DFT results

When Sn4ZnSe5 (I4, no. 79) is calculated with PET-OMAD-S (machine-learned potential), the E_form is -0.42 eV/atom.
When Ti6Sc2O (P-3m1, no. 164) is calculated with r²SCAN, the E_form is -0.63 eV/atom.
When NbW2TiC4 (Cmm2, no. 35) is calculated with PET-OMat-S (machine-learned potential), the E_form is -0.18 eV/atom.
When LiCuInGaTe4 (I-4, no. 82) is calculated with GAM, the E_form is -0.35 eV/atom.
We ran PET-OMat-S (machine-learned potential) on CaNi2Ga (R-3m, no. 166) and found that its E_form is -0.38 eV/atom.
We ran r²SCAN on Ca3SiO (Imma, no. 74) and found that its E_form is -1.64 eV/atom.
When Ir4SO3Cl4 (P3m1) is calculated with LDA (remark: doubtful: it relaxed to a cell whose proportions differ from the given one's by over 8%), the E_form is -0.46 eV/atom.
We ran r2SCAN+rVV10 on Mg3Zn3Te5Se (Cm, no. 8) and found that its E_form is -0.70 eV/atom.
We ran r2SCAN+rVV10 on Rh2CuGe (Fm-3m) and found that its E_form is -0.41 eV/atom.
We ran PET-OMAD-S (machine-learned potential) on Ti3CN2 (Cm, no. 8) and found that its E_form is -1.13 eV/atom.
When Ga2AlBAs4 (I-42m, no. 121) is calculated with r²SCAN, the E_form is -0.33 eV/atom.
We ran r²SCAN on GaAl2B2N5 (Imm2, no. 44) and found that its E_form is -1.02 eV/atom.
We ran PBEsol+SOC on Ta3C2 (R-3m) (remark: doubtful: it includes the strain energy of another functional's geometry) and found that its E_form is -0.66 eV/atom.
We ran r2SCAN+D3(BJ) on Ga4AsP3 (P-43m, no. 215) and found that its E_form is -0.48 eV/atom.
We ran HSE06 on Ca2O2Br3 (C2/m, no. 12) and found that its E_form is -1.70 eV/atom.
We ran HSE06 on CdHgS2 (I-42d) and found that its E_form is -0.52 eV/atom.
We ran PBEsol on MgCdF4 (I41md, no. 109) and found that its E_form is -2.81 eV/atom.
We ran HSE06 on Ti2NbPd (Fm-3m) and found that its E_form is -0.24 eV/atom.
We ran optPBE-vdW on LaPdPb (P63mc, no. 186) and found that its E_form is -0.70 eV/atom.
We ran HSE06 on CaMgLaGa (F-43m, no. 216) (remark: doubtful: it includes the strain energy of another functional's geometry) and found that its E_form is -0.36 eV/atom.
When CuAg2In (I4/mmm, no. 139) is calculated with TM, the E_form is -0.01 eV/atom.
When Ni2Cu3 (P-3m1) is calculated with PBEsol, the E_form is 0.31 eV/atom.
We ran LDA on Mg2Cd3O5 (I4/mmm, no. 139) (remark: doubtful: it includes the strain energy of another functional's geometry) and found that its E_form is -1.95 eV/atom.
When Na3AgTe (P63/m, no. 176) is calculated with PBEsol, the E_form is -0.42 eV/atom.
When Fe7Co (R-3m, no. 166) is calculated with rSCAN (remark: doubtful: it includes the strain energy of another functional's geometry), the E_form is -0.06 eV/atom.
We ran LDA on MgGa2Se3Te (P1, no. 1) and found that its E_form is -0.68 eV/atom.
We ran r²SCAN on BeCuAgGeTe4 (I-4, no. 82) and found that its E_form is -0.15 eV/atom.
We ran PBEsol on Hf2Mn3Fe (R-3m) and found that its E_form is -0.31 eV/atom.
We ran HSE06 on HfZrCGe (P-6m2) and found that its E_form is -0.93 eV/atom.
We ran AM05 on Ti4CuAg (P4/mmm) (remark: doubtful: it includes the strain energy of another functional's geometry) and found that its E_form is -0.09 eV/atom.
When Mg3CdPd6Si2 (R3m) is calculated with PET-MAD-S 1.6 (machine-learned potential), the E_form is -0.64 eV/atom.
When Sn3Ge3Si2 (R3m, no. 160) is calculated with PET-OMAD-S (machine-learned potential), the E_form is 0.13 eV/atom.